Simulation summary

trigonal NiCuP2 (#164) was studied in PET-OMat-S (machine-learned potential), where its shear modulus (Hill average) equals 34.06 GPa, its Young's modulus (Hill average) equals 93.70 GPa, its elastic constant C11 equals 189.0 GPa, its elastic constant C12 equals 117.0 GPa, its elastic constant C13 equals 72.31 GPa and its elastic constant C33 equals 225.9 GPa. InGa3As3Sb (Pm) was studied in PET-OMat-S (machine-learned potential), where its shear modulus (Hill average) equals 29.78 GPa, its Young's modulus (Hill average) equals 74.75 GPa, its Poisson's ratio (Hill average) equals 0.255, its Vickers hardness (empirical estimate) equals 4.497 GPa, its longitudinal speed of sound in a polycrystal equals 4.181 km/s and its transverse speed of sound in a polycrystal equals 2.398 km/s. rhombohedral ZnSnO3 (zinc metastannate) (#155) was studied in PET-OMAD-S (machine-learned potential), where its shear modulus (Hill average) equals 54.57 GPa, its Young's modulus (Hill average) equals 147.5 GPa, its elastic constant C11 equals 267.4 GPa, its elastic constant C12 equals 146.2 GPa, its elastic constant C13 equals 109.0 GPa and its elastic constant C33 equals 236.2 GPa. Within PET-OMat-S (machine-learned potential), orthorhombic MnBi2 (#58) (remark: not the ground state) is found to have a shear modulus (Hill average) of 20.06 GPa, a Young's modulus (Hill average) of 53.29 GPa, a Poisson's ratio (Hill average) of 0.328, a longitudinal speed of sound in a polycrystal of 2.827 km/s, a transverse speed of sound in a polycrystal of 1.429 km/s and an elastic Debye temperature of 159.7 K. Within PET-OMAD-S (machine-learned potential), ScAu2Sb (P4/mmm) is found to have a shear modulus (Hill average) of 26.93 GPa, a Young's modulus (Hill average) of 74.76 GPa, an elastic constant C11 of 138.5 GPa, an elastic constant C12 of 96.74 GPa, an elastic constant C13 of 99.39 GPa and an elastic constant C33 of 133.8 GPa. Within DFT (PBEsol), monoclinic K2CdBrCl3 (#8) is found to have a shear modulus (Hill average) of 9.17 GPa, a Young's modulus (Hill average) of 23.62 GPa, a highest zone-centre vibration of the computed cell of 234.0 cm⁻¹, an energy of mixing from K2CdBr4 and K2CdCl4 in the C2/m structure of 4.435 meV/atom, a Poisson's ratio (Hill average) of 0.288 and a longitudinal speed of sound in a polycrystal of 3.130 km/s. tetragonal SrAgIn2Ge (#107) was studied in SevenNet-l3i5 (machine-learned potential), where its shear modulus (Hill average) equals 9.36 GPa, its Young's modulus (Hill average) equals 26.24 GPa, its elastic constant C11 equals 54.12 GPa, its elastic constant C12 equals 36.35 GPa, its elastic constant C13 equals 38.64 GPa and its elastic constant C33 equals 70.17 GPa. monoclinic ordered In0.25Ga0.75Sb (#6) was studied in DFT (PBEsol), where its shear modulus (Hill average) equals 26.36 GPa, its Young's modulus (Hill average) equals 66.94 GPa, its Poisson's ratio (Hill average) equals 0.270, its Vickers hardness (empirical estimate) equals 3.981 GPa, its longitudinal speed of sound in a polycrystal equals 3.858 km/s and its transverse speed of sound in a polycrystal equals 2.167 km/s. hexagonal YZr3 (#187) was studied in PET-OMat-S (machine-learned potential), where its shear modulus (Hill average) equals 39.62 GPa, its Young's modulus (Hill average) equals 100.8 GPa, its elastic constant C11 equals 127.3 GPa, its elastic constant C12 equals 50.44 GPa, its elastic constant C13 equals 40.52 GPa and its elastic constant C33 equals 148.2 GPa. trigonal B4NP3 (#156) was studied in GFN1-xTB (tight binding), where its shear modulus (Hill average) equals 134.2 GPa, its Young's modulus (Hill average) equals 327.2 GPa, its elastic constant C11 equals 366.2 GPa, its elastic constant C12 equals 117.3 GPa, its elastic constant C13 equals 72.75 GPa and its elastic constant C33 equals 497.0 GPa. monoclinic Be2Si2PBi3 (#5) was studied in DFT (PBEsol), where its shear modulus (Hill average) equals 37.59 GPa, its Young's modulus (Hill average) equals 93.36 GPa, its Poisson's ratio (Hill average) equals 0.242, its longitudinal speed of sound in a polycrystal equals 4.152 km/s and its transverse speed of sound in a polycrystal equals 2.423 km/s. BaHf2As2 (I4/mmm) was studied in PET-MAD-S 1.6 (machine-learned potential), where its shear modulus (Hill average) equals 27.60 GPa, its Young's modulus (Hill average) equals 71.88 GPa, its elastic constant C11 equals 98.18 GPa, its elastic constant C12 equals 55.00 GPa, its elastic constant C13 equals 38.22 GPa and its elastic constant C33 equals 89.30 GPa. trigonal Ru3Al2Sn (#164) was studied in MACE-MPA-0 (machine-learned potential), where its shear modulus (Hill average) equals 106.1 GPa, its Young's modulus (Hill average) equals 268.7 GPa, its elastic constant C11 equals 331.8 GPa, its elastic constant C12 equals 117.8 GPa, its elastic constant C13 equals 127.9 GPa and its elastic constant C33 equals 310.9 GPa. monoclinic VPd (#10) was studied in hybrid DFT (HSE06), where its shear modulus (Hill average) equals 96.68 GPa, its Young's modulus (Hill average) equals 253.1 GPa, its Poisson's ratio (Hill average) equals 0.309, its longitudinal speed of sound in a polycrystal equals 6.061 km/s, its transverse speed of sound in a polycrystal equals 3.187 km/s and its elastic Debye temperature equals 443.2 K. Within MACE-MPA-0 (machine-learned potential), Ga2AlB2P5 (Cm) is found to have a shear modulus (Hill average) of 45.92 GPa, a Young's modulus (Hill average) of 117.3 GPa, a Poisson's ratio (Hill average) of 0.277, a Vickers hardness (empirical estimate) of 6.935 GPa, a longitudinal speed of sound in a polycrystal of 6.614 km/s and a transverse speed of sound in a polycrystal of 3.675 km/s. Within PET-OMAD-S (machine-learned potential), monoclinic Sr2CdPbTe4 (#10) is found to have a shear modulus (Hill average) of 19.17 GPa, a Young's modulus (Hill average) of 49.40 GPa, a Poisson's ratio (Hill average) of 0.288, a longitudinal speed of sound in a polycrystal of 3.207 km/s, a transverse speed of sound in a polycrystal of 1.749 km/s and an elastic Debye temperature of 180.5 K. Within MACE-MPA-0 (machine-learned potential), LiHg2TlSe2O2 (C2) is found to have a shear modulus (Hill average) of 15.44 GPa, a Young's modulus (Hill average) of 41.96 GPa, a Poisson's ratio (Hill average) of 0.358, a longitudinal speed of sound in a polycrystal of 3.024 km/s, a transverse speed of sound in a polycrystal of 1.420 km/s and an elastic Debye temperature of 170.5 K. RbHI2 (I4/mcm) was studied in DFT (PBEsol), where its shear modulus (Hill average) equals 5.13 GPa, its Young's modulus (Hill average) equals 13.11 GPa, its elastic constant C11 equals 18.99 GPa, its elastic constant C12 equals 9.67 GPa and its elastic constant C13 equals 5.94 GPa. FeCo4Al3 (P4/mmm) was studied in MACE-MPA-0 (machine-learned potential), where its shear modulus (Hill average) equals 113.7 GPa, its Young's modulus (Hill average) equals 283.9 GPa, its elastic constant C11 equals 305.3 GPa, its elastic constant C12 equals 134.9 GPa, its elastic constant C13 equals 133.8 GPa and its elastic constant C33 equals 280.4 GPa. tetragonal MgCuP (#129) was studied in DFT (PBEsol), where its shear modulus (Hill average) equals 49.14 GPa, its Young's modulus (Hill average) equals 126.9 GPa, its energy relative to the F-43m structure equals -75.91 meV/atom, its Poisson's ratio (Hill average) equals 0.291, its longitudinal speed of sound in a polycrystal equals 6.127 km/s and its transverse speed of sound in a polycrystal equals 3.324 km/s. rhombohedral LiAgCaPbBr6 (#146) was studied in MACE-MPA-0 (machine-learned potential), where its shear modulus (Hill average) equals 5.77 GPa, its Young's modulus (Hill average) equals 15.96 GPa, its elastic constant C11 equals 32.08 GPa, its elastic constant C12 equals 19.05 GPa, its elastic constant C13 equals 17.93 GPa and its elastic constant C33 equals 31.19 GPa. trigonal Ag3CuAl2 (#156) was studied in PET-OMAD-S (machine-learned potential), where its shear modulus (Hill average) equals 21.87 GPa, its Young's modulus (Hill average) equals 61.46 GPa, its elastic constant C11 equals 158.7 GPa, its elastic constant C12 equals 96.61 GPa, its elastic constant C13 equals 70.52 GPa and its elastic constant C33 equals 178.9 GPa. trigonal Li2RhO2F (#164) was studied in PET-OMat-S (machine-learned potential), where its shear modulus (Hill average) equals 40.80 GPa, its Young's modulus (Hill average) equals 107.4 GPa, its elastic constant C11 equals 187.9 GPa, its elastic constant C12 equals 80.58 GPa, its elastic constant C13 equals 57.41 GPa and its elastic constant C33 equals 132.1 GPa. PbHg4Te3Se2 (C2/m) was studied in PET-MAD-S 1.6 (machine-learned potential), where its shear modulus (Hill average) equals 14.61 GPa, its Young's modulus (Hill average) equals 39.96 GPa, its Poisson's ratio (Hill average) equals 0.368, its longitudinal speed of sound in a polycrystal equals 2.744 km/s, its transverse speed of sound in a polycrystal equals 1.255 km/s and its elastic Debye temperature equals 139.1 K.